Computed values

With MACE-MPA-0 (machine-learned potential), we obtain for B2 LuCd an average volume per atom of 24.8 Å³ per atom.
Calculations on Sn5C2Ge3 in I-4m2 with GGA-PBE yield a mean density of states in a window of roughly ±0.2 eV centred on E_F of 0.128 states/eV per atom.
Calculations on cubic Li3Au in Fm-3m with PET-MAD-S 1.6 (machine-learned potential) yield a lowest Γ-point phonon frequency excluding acoustic modes (imaginary reported as negative) of 171.2 cm^-1.
Calculations on cristobalite-type BPO4 in I-4 (+0.75% biaxial strain in the (001) plane) with MACE-MPA-0+D3(BJ) (machine-learned potential) (remark: without LO-TO splitting) yield a highest optical phonon frequency at Γ of 1084 cm^-1.